DFT results

r²SCAN+rVV10 on rev-vdW-DF2 geometries run on adsorbate-free monoclinic HfO2(001) surface, ordered monolayer of the amine C8H19N (R-NH2 → RNH2*, R = octyl), coverage 3.79 molecules nm⁻², 1 per surface cell (remark: not checked against measurements) finished: monolayer formation energy per molecule from the uncoated substrate and the vapor (negative values favorable) = -2.32 eV
BEEF-vdW on rev-vdW-DF2 geometries run on Cu(100) (clean surface), ordered monolayer of the phosphonic acid C6H7O3P (R-PO(OH)2 → RPO3* + H2, R = phenyl), coverage 4.51 molecules nm⁻², 2 per surface cell (remark: not checked against measurements) finished: monolayer formation energy per molecule from the uncoated substrate and the vapor (negative values favorable) = -0.76 eV, substrate work function before coating = 4.73 eV
rev-vdW-DF2 run on W(110) (clean surface), ordered monolayer of the phosphonic acid C10H6F17O3P (R-PO(OH)2 → RPO3* + H2, R = 1H,1H,2H,2H-perfluorodecyl), coverage 2.83 molecules nm⁻², 1 per surface cell (remark: not checked against measurements) finished: monolayer formation energy per molecule from the uncoated substrate and the vapor (negative values favorable) = -3.90 eV, area-normalized reaction energy with respect to the uncoated substrate and the vapor (negative values favorable) = -11.0 eV/nm², substrate work function before coating = 5.08 eV
optB88-vdW on rev-vdW-DF2 geometries run on Mo(110) (clean surface), ordered monolayer of the carboxylic acid C3H6O2 (R-COOH → RCOO* + ½ H2, R = ethyl), coverage 4.77 molecules nm⁻², 1 per surface cell (remark: not checked against measurements; a carboxylate has bent over, and binds through its carbon too) finished: monolayer formation energy per molecule from the uncoated substrate and the vapor (negative values favorable) = -2.48 eV
rev-vdW-DF2 run on bare anatase TiO2(101), ordered monolayer of the sulfonic acid C12H26O3S (R-SO3H → RSO3* + H*, R = dodecyl, H* on a surface anion), 5.17 molecules per nm², 2 per cell (remark: not checked against measurements) finished: monolayer formation energy per molecule from the uncoated substrate and the vapor (negative values favorable) = -2.37 eV, area-normalized reaction energy with respect to the uncoated substrate and the vapor (negative values favorable) = -12.2 eV/nm²
BEEF-vdW on rev-vdW-DF2 geometries run on pristine α-Al2O3(0001), ordered monolayer of the phosphonic acid C11H25O3P (R-PO(OH)2 → RPO3H* + H*, R = undecyl, H* on a surface anion), coverage 3.41 molecules nm⁻², 2 per surface cell (remark: not checked against measurements; protons moved, so the layer isn't quite the equation's product; includes a rearrangement of the surface) finished: monolayer formation energy per molecule from the uncoated substrate and the vapor (negative values favorable) = -3.97 eV
BEEF-vdW on rev-vdW-DF2 geometries run on Au(111) (clean surface), ordered monolayer of the phosphonic acid C8H19O3P (R-PO(OH)2 → RPO3* + H2, R = octyl), coverage 3.43 molecules nm⁻², 1 per surface cell (remark: not checked against measurements; without the herringbone reconstruction) finished: monolayer formation energy per molecule from the uncoated substrate and the vapor (negative values favorable) = 1.12 eV, substrate work function before coating = 5.37 eV
rev-vdW-DF2 run on bare Cu2O(111) surface, ordered monolayer of the thiol C6H5F9S (R-SH → RS* + H*, R = 1H,1H,2H,2H-perfluorohexyl, H* on a surface anion), coverage 2.15 molecules nm⁻², 2 per surface cell (remark: not checked against measurements; a non-stoichiometric surface may be more stable; includes a rearrangement of the surface) finished: monolayer formation energy per molecule from the uncoated substrate and the vapor (negative values favorable) = -2.45 eV, area-normalized reaction energy with respect to the uncoated substrate and the vapor (negative values favorable) = -5.3 eV/nm²
BEEF-vdW on rev-vdW-DF2 geometries run on Ta(110) (clean surface), ordered monolayer of the thiol C2H6S (R-SH → RS* + ½ H2, R = ethyl), coverage 5.21 molecules nm⁻², 2 per surface cell (remark: not checked against measurements) finished: monolayer formation energy per molecule from the uncoated substrate and the vapor (negative values favorable) = -2.36 eV, substrate work function before coating = 5.01 eV
r²SCAN+rVV10 on rev-vdW-DF2 geometries run on Ru(0001) (clean surface), ordered monolayer of the thiol C11H24S (R-SH → RS* + ½ H2, R = undecyl), coverage 5.29 molecules nm⁻², 1 per surface cell (remark: not checked against measurements) finished: monolayer formation energy per molecule from the uncoated substrate and the vapor (negative values favorable) = -3.12 eV, substrate work function before coating = 5.16 eV
BEEF-vdW on rev-vdW-DF2 geometries run on bare Co(0001), ordered monolayer of the carboxylic acid C3H6O2 (R-COOH → RCOO* + ½ H2, R = ethyl), 4.76 molecules per nm², 1 per cell (remark: not checked against measurements) finished: monolayer formation energy per molecule from the uncoated substrate and the vapor (negative values favorable) = -0.85 eV, substrate work function before coating = 5.14 eV